DFT-HSE06 run on Nb₃InTe₃ in P2₁/m, No. 11 finished: computed band gap with SOC = 0.00 eV
DFT-HSE06 run on Sc₂IO₆ in P4₂/mnm, No. 136 finished: computed band gap with SOC = 0.00 eV
DFT-HSE06 run on AgNTe₂ in Cmmm, No. 65 finished: computed band gap with SOC = 0.00 eV
DFT-HSE06 run on BiInSr in Pnma, No. 62 finished: computed band gap with SOC = 0.00 eV